First-principles data

According to transition-state theory on rev-vdW-DF2//r2SCAN+rVV10, the reaction MoO2Cl2 → MoO2Cl* + Cl* at a full inhibitor layer of 3-hexyne (bound by hexyne → C6H9* + ½ H2; 3.3 per nm²), less one molecule per cell, on bare Mo(110) surface (1.54 nm² cell, gas at 10 Pa) (remark: not checked against measurements; an unconfirmed saddle; other bonds change too; with estimated vibrations) has a log10(k_−1/s⁻¹) for the reverse step at 400 °C of 8.8.

At the transition-state theory on optB88-vdW//r2SCAN+rVV10 level, the reaction MoCl5 → MoCl4* + Cl* at a full inhibitor layer of 1-hexene (bound by BuCHCH2 → C6H11* + ½ H2; 3.4 per nm²) on bare W(110) (1.48 nm² cell, gas at 10 Pa) (remark: not checked against measurements; from a constrained structure, not a true saddle; other bonds change too; the inhibitors move aside, over an unknown barrier; the rate leaves out the wait in a deeper state, so may be far too fast; the top may be a constrained point on the way into the layer; with estimated vibrations) shows a log10(k_−1/s⁻¹) for the reverse step at 400 °C of -3.8.

According to transition-state theory on r2SCAN+rVV10, the reaction [C4H10O3P]H* + Hf(NMe2)4 → [C4H10O3P]Hf(NMe2)3* + HNMe2 (Hf(NMe2)4 = tetrakis(dimethylamido)hafnium) at a full inhibitor layer of butylphosphonic acid (bound by BuPO3H2 → PC4H10O3* + ½ H2; 5.7 per nm²), less one molecule per cell, on bare Ru(0001) surface (1.57 nm² cell, gas at 10 Pa) (remark: not checked against measurements; a chelated product may be lower; a lower path may exist; a product has no bond to the surface, and might desorb; an inhibitor lifts off the surface, over an unknown barrier; from a constrained structure, not a true saddle; the reference layer relaxed to a lower form; with estimated vibrations) has a log10(k_−1/s⁻¹) for the reverse step at 250 °C of -0.7.

At the transition-state theory on rev-vdW-DF2//r2SCAN+rVV10 level, the reaction [CH3O]* + Hf(NMe2)4 → NMe2* + [CH3O]Hf(NMe2)3 (Hf(NMe2)4 = tetrakis(dimethylamido)hafnium) at a full inhibitor layer of trimethoxy(propyl)silane (bound by Si(nPr)(OMe)3 → SiC5H13O2* + CH3O*; 1.7 per nm²) on bare TiN(100) (1.78 nm² cell, gas at 10 Pa) (remark: not checked against measurements; an unconfirmed saddle; other bonds change too; with estimated vibrations) shows a log10(k_−1/s⁻¹) for the reverse step at 250 °C of 3.6.

At the transition-state theory on optB88-vdW//r2SCAN+rVV10 level, the reaction F* + BuSH → SBu* + HF (BuSH = butanethiol) on amorphous HfO2 with 6.7 F per nm² (1.19 nm² cell, gas at 10 Pa) (remark: r2SCAN+rVV10 missed its lab check on sticking probabilities; one patch of a glass that a learned potential made; other bonds change too; the slab has a lower form) shows a log10(k_−1/s⁻¹) for the reverse step at 250 °C of 6.6.

According to transition-state theory on rev-vdW-DF2//r2SCAN+rVV10, the reaction [C5H9O2]* + MoO2Cl2 → Cl* + [C5H9O2]MoO2Cl at a full inhibitor layer of pivalic acid (bound by tBuCOOH + NH2* → C5H9O2* + NH3; 3.4 per nm²) on a-Si₃N₄ with 4.3 NH₂/nm² and 4.3 NH/nm² (1.16 nm² cell, gas at 10 Pa) (remark: not checked against measurements; a higher saddle may lie on the way; an unconfirmed saddle; its edge-sharing tetrahedra may be unusually reactive; one patch of a glass that a learned potential made; the by-product is still bonded; the slab has a lower form; with estimated vibrations) has a log10(k_−1/s⁻¹) for the reverse step at 400 °C of 6.6.

According to transition-state theory on optB88-vdW//r2SCAN+rVV10, the reaction HfCp(NMe2)3 → C11H22HfN3* + H* (by C-H scission; HfCp(NMe2)3 = (cyclopentadienyl)tris(dimethylamido)hafnium) at a full inhibitor layer of pyrrole (bound by pyrrole → C4H4N* + ½ H2; 4.0 per nm²), less one molecule per cell, on bare Cu(111) surface (1.48 nm² cell, gas at 10 Pa) (remark: not checked against measurements; a product has no bond to the surface, and might desorb; with estimated vibrations) has a log10(k_−1/s⁻¹) for the reverse step at 250 °C of 10.4.

According to transition-state theory on rev-vdW-DF2//r2SCAN+rVV10, the reaction O-H* + Hf(OiPr)4 → O-Hf(OiPr)3* + iPrOH (Hf(OiPr)4 = tetraisopropoxohafnium) at a full inhibitor layer of bis(dimethylamino)dimethylsilane (bound by SiMe2(NMe2)2 + H* → SiC4H12N* + C2H7N; 2.1 per nm²), less one molecule per cell, on a-SiO₂ with an OH site density of 4.1 sites/nm² (1.45 nm² cell, gas at 10 Pa) (remark: not checked against measurements; an unconfirmed saddle; one patch of a glass that a learned potential made; the reference layer relaxed to a lower form; the slab has a lower form; with estimated vibrations) has a log10(k_−1/s⁻¹) for the reverse step at 250 °C of 6.3 and a log10 of the reaction probability at 250 °C of -1.4.